DFT results

PBEsol+DMFT predicts that CoBiS (Pmn21) (+2.25% biaxial strain in the (010) plane, other dimensions held) has a theoretical band gap of 0.0 eV.